DFT results

When a substitutionally disordered alloy of SrZr0.75Hf0.25O3 (I4/mcm, #140) is calculated with r2SCAN (remark: The cell didn't keep the structure that is given, since the atoms of one kind of site moved 0.36 Å together, so its values are those of a distorted form), the formation energy from the elements is -3.60 eV atom⁻¹.

When a S monovacancy (v_{S}) in sulvanite (Cu3VS4) is calculated with r2SCAN with HSE06 band edges (remark: further charges may be stable), the (+1/0) thermodynamic transition level above the valence band edge is 0.92 eV and the (+1/0) thermodynamic transition level below the conduction band edge is 1.11 eV.

We ran r2SCAN with HSE06 band edges on Sr-site Eu (EuSr) in alpha-NaFeO2-type SrHfN2 (R-3m, #166) (optimal growth conditions for forming the defect) and found that its charge-state +2 formation energy (EF at the VB maximum) is -0.35 eV, its charge-state +1 formation energy (EF at the VB maximum) is -0.74 eV and its charge-state 0 formation energy (EF at the VB maximum) is 0.14 eV.

We ran r2SCAN+U on the (0001) surface of MnPtTeO6 (P-31c) (ending in half a plane of Mn over 3 O) and found that its E_surf is 0.75 J/m2.